Simulation summary

Formula  Space group  System  Functional  Remark  Surface energy σ [J/m2]
zinc-blende GaN  F-43m  (110) surface, 11.1 Å film  PET-OMat-S+D3(BJ) (machine-learned potential)  -  2.1
orthorhombic Ge2NiPd  Pmn21  (100) slab, 5.3 Å film  GGA-PBEsol  -  1.4
BiInAsSb  R3m  (11-20) surface, 4.1 Å film  GGA-PBE  -  0.2
rhombohedral CGe4Si3  R3m  (11-20) slab, 5.6 Å film  LDA  doubtful: it includes the strain energy of another functional's geometry  0.9
orthorhombic AlAs4Ga4P  Imm2  (100) slab, 4.0 Å film  MACE-MPA-0 (machine-learned potential)  -  0.6
rock salt lead(II) selenide  -  (001) slab, 15.4 Å film  PET-OMat-S (machine-learned potential)  -  0.2
hexagonal BaBiLi  P-6m2  (11-20) slab, 9.7 Å film  r²SCAN  doubtful: it includes the strain energy of another functional's geometry  0.6
rock salt lanthanum monoselenide  Fm-3m  (001) slab, 9.2 Å film  GGA-PBEsol  doubtful: it includes the strain energy of another functional's geometry  0.6